Q: What does RPBE//rev-vdW-DF2 give for SiH2SiH2 on (131)-oriented C54 TiSi2 with a mixed Si/Ti terminating layer (crystal axes chosen so that a < b < c) (remark: the same calculation in rev-vdW-DF2 missed its lab check; some starts fell apart, so it may be short-lived)?
A: The E_f (vs. SiH4(g), H2(g)) is -0.79 eV.

Q: What does HSE06 (relaxed in HSE06) give for interstitial F in amorphous InGaZnO4 (cooled at 270 K/ps) (at a site where it rests at charge -1 as a fluoride ion, with F bonded to Zn at 2.21 Å, In at 2.21 Å, In at 2.28 Å, Fermi level at the conduction band minimum, against ½F2) (remark: a learned potential made the glass; not checked against measurements; one site in one model)?
A: The formation energy of the defect in the -1 charge state is -3.26 eV.

Task: estimate the RPBE//rev-vdW-DF2 result for AlCl2 on Cu(111) (remark: the same calculation in rev-vdW-DF2 missed its lab check).
Answer: E_form (ref. Al(s), HCl(g), H2(g)) -2.37 eV

Task: estimate the optB88-vdW//rev-vdW-DF2 result for SiH3 adsorbed on Si-terminated NiSi2(111) precovered with 3.3 (EtCp) per nm² (1.54 nm² cell) (remark: the same calculation in rev-vdW-DF2 missed its lab check on clean surfaces; the layer has a lower arrangement that the search missed; the search may have missed a lower arrangement of the layer).
Answer: E_f (vs. SiH4(g), H2(g)) -0.23 eV

Q: What does r2SCAN+rVV10//rev-vdW-DF2 give for PF2(ads) on hex. MoSi2(10-11) (Si-term.) (remark: the same calculation in rev-vdW-DF2 missed its lab check; the surface itself rearranges)?
A: The E_form (ref. HF(g), PH3(g), H2(g)) is -2.24 eV.

Q: What does rev-vdW-DF2 give for CCH2CH2CCCH2CHC adsorbed on Ir(111) (remark: this method missed its lab check)?
A: The E_f (vs. CH4(g), H2(g)) is 6.17 eV.

Task: estimate the HSE06 result for a V_O+2H complex in a-In2O3 (mean over sites, Fermi level at the conduction band minimum, against ½O2 and ½H2) (remark: a learned potential made the glass; not checked against measurements).
Answer: formation energy of the defect in the +2 charge state 1.46 eV and formation energy of the defect in the 0 charge state 3.87 eV

Q: What does RPBE on r2SCAN geometries give for a neutral Si vacancy in NiSi [Pnma] (remark: not checked against measurements)?
A: The E_form vs. elemental bulk Si is 1.49 eV.

Task: estimate the HSE06 result for fluorine incorporated in place of oxygen in an amorphous oxide of In, Ga and Zn in the atomic ratio 1:3:2 (nearest neighbors of the original O atom: Ga (1.79 Å), Zn (1.94 Å), Zn (2.10 Å), In (2.41 Å), E_F = E_C, vs. ½F2 and ½O2) (remark: a learned potential made the glass; not checked against measurements; one site in one model; the ion has left its site, so it's more like an interstitial near a neutral vacancy).
Answer: formation energy of the defect in the -1 charge state 0.05 eV

Task: estimate the optB88-vdW//rev-vdW-DF2 result for CH3C(CH)OH surface species on a CoSi2(111) slab with silicon termination (remark: the same calculation in rev-vdW-DF2 missed its lab check).
Answer: E_form (ref. CH4(g), H2O(g), H2(g)) 2.65 eV

Task: estimate the r2SCAN+rVV10//rev-vdW-DF2 result for CH2CC adsorbed on Mo(321) (remark: the same calculation in rev-vdW-DF2 missed its lab check).
Answer: E_f (vs. CH4(g), H2(g)) 2.33 eV

Task: estimate the r2SCAN+rVV10//rev-vdW-DF2 result for surface-bound Si(CH3)2 on aluminum-terminated θ-CuAl2(001) (remark: the same calculation in rev-vdW-DF2 missed its lab check).
Answer: E_form (ref. CH4(g), SiH4(g), H2(g)) 0.02 eV

Task: estimate the HISS result for V_O defect in the interface region of a-HfO2 on a-InGaZnO4 (5.7 Å from interface 1 in a-HfO2, coordinated by 3 Hf, E_F at the a-InGaZnO4 VBM, chemical potential referenced to O2 molecules) (remark: one site in one model; a lower structure may be missing; not checked against measurements).
Answer: formation energy, charge state +2 -4.45 eV

Q: What does r2SCAN+rVV10//rev-vdW-DF2 give for CH3N surface species on a RuAl(100) slab with aluminum termination (remark: the same calculation in rev-vdW-DF2 missed its lab check)?
A: The E_form (ref. CH4(g), NH3(g), H2(g)) is 0.89 eV.

Task: estimate the HISS result for F on O's site in amorphous In-Ga-Zn oxide (In:Ga:Zn = 1:4:1) (at an O site originally bonded to Ga at 1.82 Å, Zn at 1.96 Å, In at 2.08 Å, Fermi level at the conduction band minimum, against ½F2 and ½O2) (remark: a learned potential made the glass; not checked against measurements; one site in one model).
Answer: formation energy of the defect in the +1 charge state 0.07 eV and formation energy of the defect in the -1 charge state 0.36 eV

Q: What does r²SCAN give for one F atom replacing one O atom in amorphous In-Zn oxide (In:Zn atomic ratio 2:1) (O site with bond lengths of 1.89, 1.98 Å (O–Zn) and 2.15, 2.18 Å (O–In) before defect formation, ε_F at the CBM, μ = ½E(F2) and ½E(O2)) (remark: a learned potential made the glass; not checked against measurements; one site in one model; in a larger cell the conduction band may take its electrons)?
A: The formation energy of the defect in the -1 charge state is 1.29 eV.